With DFT-r2SCAN, we obtain for the Ca-Au-Ga compound Ca2AuGa (Amm2) a formation energy of -0.65 eV per atom.
With DFT-r2SCAN, we obtain for magnesium rhodium germanide (MgRhGe) (I4/mmm) a unscreened plasma energy of free electrons of 4.63 eV, a least unscreened plasma energy over polarisations of 3.97 eV, a lowest plasmon of 16.65 eV, a sunlight absorbed by an opaque piece of 48 %, a daylight through a 10 nm film of 29 % and a width of hyperbolic range of 0.00 eV.
With r2SCAN+rVV10, we obtain for C18H28N4O2S2Si (P-1) a field gradient Vzz (S) of 19.6 ×10²¹ V/m², a field gradient's asymmetry (S) of 0.03, a quadrupole coupling size (S) of 32.9 MHz and a highest NQR line (S) of 16.5 MHz.
Calculations on iron(II) selenate (FeSeO4) (Cmcm) with r2SCAN+U yield an electron density of states mass of 0.50 m_e, an effective density of conduction states at 300 K of 8.8e+18 per cm³, a distance to the next conduction band of its spin of 1.26 eV, a hole mass of 11 m_e, a hole density of states mass of 20 m_e and an effective density of valence states at 300 K of 2.2e+21 per cm³.
With r2SCAN+rVV10, we obtain for C8H11FeO5 (P21/m) an electrons per atom (filled shells, O 2p) of 4.8 and a band centre from the valence band top (filled shells, O 2p) of -3.88 eV.
With DFT-r2SCAN, we obtain for Nb4SiC2As (P-6m2) a reflectance (450 nm) of 48 %, a reflectance (550 nm) of 51 %, a reflectance (633 nm) of 56 % and a reflectance (650 nm) of 58 %.
Calculations on the Sr-Y-Al compound SrYAl6 (Pmm2) with DFT-r2SCAN yield an interband ε2 (0.5 eV) of 85, an interband ε2 (0.75 eV) of 43, an interband ε2 (1 eV) of 36, an interband ε2 (1.25 eV) of 37, an interband ε2 (1.5 eV) of 37 and an interband ε2 (2 eV) of 30.
Calculations on the Sr-Ca compound Sr13Ca2 (P-1) with DFT-r2SCAN yield a field gradient Vzz (Ca) of 0.23 ×10²¹ V/m², a field gradient's asymmetry (Ca) of 0.51, a quadrupole coupling size (Ca) of 0.227 MHz and a highest NQR line (Ca) of 0.047 MHz.
With DFT-r2SCAN, we obtain for the Ca-Au-Zn compound CaAuZn2 (Cmcm) a reflectance (450 nm) of 72 %, a reflectance (550 nm) of 76 %, a reflectance (633 nm) of 75 % and a reflectance (650 nm) of 75 %.
Calculations on bismuth niobium oxide (Bi3NbO7) (C2221) with DFT-r2SCAN yield an electrons per atom (filled shells, O 2p) of 5.0 and a band centre from the valence band top (filled shells, O 2p) of -2.96 eV.
Calculations on CrNb3P6O24 (R3) with r2SCAN+U yield an elastic constant (C11) of 146 GPa, an elastic constant (C12) of 29.8 GPa, an elastic constant (C13) of 51.2 GPa, an elastic constant (C33) of 72.2 GPa, an elastic constant (C44) of 55.2 GPa and an elastic constant (C14) of -10.7 GPa.
With r2SCAN+rVV10 shifted to the HSE06 gap, we obtain for rubidium titanium chloride (RbTiCl5) (Imm2) a refractive index at long wavelengths of 1.71, an electronic permittivity of 2.93, a refractive index at 589 nm of 1.77, a birefringence at long wavelengths of 0.067, a birefringence at 589 nm of 0.087 and a Abbe number of 16.
Calculations on AgSeS2O8 (C2/m) with r2SCAN+rVV10 yield a Curie Weiss temperature of -33 K.
Calculations on UGeTe (I4/mmm) with DFT-HSE06 yield a computed band gap of 0.00 eV.
With r2SCAN+rVV10, we obtain for mercury technetium bromide (Hg2TcBr8) (C2/m) an electron mass within layers of 18 m_e, an electron density of states mass of 11 m_e, an effective density of conduction states at 300 K of 9.6e+20 per cm³, a distance to the next conduction band of its spin of 0.00 eV, a hole mass of 3.1 m_e and a hole mass within layers of 6.3 m_e.
Calculations on the Ca-Rh-Au compound Ca8Rh2Au (Cm) with DFT-r2SCAN yield a mean Bader basin volume (Ca) of 19.7 Å³, a mean Bader basin volume (Rh) of 59.1 Å³ and a mean Bader basin volume (Au) of 55.0 Å³.